Computed values

compound, space group, functional, remark, lowest ω_opt(Γ) (< 0 if imaginary) [cm^-1]
PtN2O2, R-3m, vdW-DF-cx, -, 49.28
Ta3Cr4, I4/mmm, GGA-PBEsol, -, 61.15
Pt5AlGe, P4/mmm, GGA-PBEsol, -, 71.27
GdPt3Ge, P4mm, PET-OMat-S (machine-learned potential), -, 59.93
Ni2CrTaO6, R3, PET-OMat-S (machine-learned potential), -, 142.1
Ru2Te, P63/mmc, GGA-PBEsol, -, 95.80
Sr2Rh2Fe, Immm, PET-OMat-S (machine-learned potential), not the ground state, 91.17
NiCuAl, Imma, MACE-MPA-0 (machine-learned potential), -, -102.3
Cu2CdSnTe4, Ama2, SevenNet-l3i5 (machine-learned potential), -, 30.79
Au4TeSeS6, P1, PET-OMat-S (machine-learned potential), doubtful: it relaxed to a cell whose proportions differ from the given one's by over 8%, 35.09
NbIrCu4, F-43m, HSE06 hybrid DFT, -, 87.42
H4PbNCl3, R3, rev-vdW-DF2, -, 61.66